First-principles data

[r2SCAN meta-GGA] K2LiBO3 [C2], neutral O vacancy (site 2 of 3), 28-atom cell: mean outward displacement of first-shell atoms from the defect site = -0.006 Å, maximum change in position of a host atom = 0.157 Å
[r2SCAN meta-GGA] TaRhCoZn [I-4m2], neutral Co-on-Rh antisite, 32-atom cell: mean outward displacement of first-shell atoms from the defect site = -0.039 Å, maximum change in position of a host atom = 0.050 Å
[r2SCAN+D3(BJ)] ZrSn4S2Se8 [P3m1], V_Sn^{×} defect (site 3 of 4), 45-atom simulation cell (remark: doubtful: the cell's symmetry or starting geometry may have kept it from a lower structure): mean outward displacement of first-shell atoms from the defect site = -0.039 Å, maximum change in position of a host atom = 0.839 Å
[r2SCAN meta-GGA] BaInP [P4/nmm], V_Ba^{×} defect, 24-atom simulation cell: mean outward displacement of first-shell atoms from the defect site = 0.087 Å, maximum change in position of a host atom = 0.394 Å
[r2SCAN meta-GGA] Zr2Pd2Ag2InAl [P-4m2], neutral Ag vacancy, 32-atom cell: mean outward displacement of first-shell atoms from the defect site = -0.064 Å, maximum change in position of a host atom = 0.252 Å
[r2SCAN meta-GGA] Na2SrPbCl6 [R3], Na_Sr^{×} defect, 40-atom simulation cell: mean outward displacement of first-shell atoms from the defect site = -0.029 Å, maximum change in position of a host atom = 0.200 Å
[r2SCAN meta-GGA] HfPtAl [P31m], V_Al^{×} defect, 27-atom simulation cell: mean outward displacement of first-shell atoms from the defect site = -0.023 Å, maximum change in position of a host atom = 0.153 Å
[r2SCAN meta-GGA] Sc6AlN7 [R-3], V_Sc^{×} defect, 28-atom simulation cell: mean outward displacement of first-shell atoms from the defect site = 0.142 Å, maximum change in position of a host atom = 0.212 Å